Simulation summary

Calculations on tetragonal copper monoxide (P4₂/mmc) (uniaxial strain ∥ [001]: +2.4%, transverse dimensions constant) with CHGNet 0.3.0 (machine-learned potential) yield a lowest optical phonon frequency at Γ (imaginary shown as negative) of 120.7 cm-1.

With PET-OMat-S (machine-learned potential), we obtain for rhombohedral YSc₂In₂N₅ (R3m) a lowest optical phonon frequency at Γ (imaginary shown as negative) of 75.82 cm-1.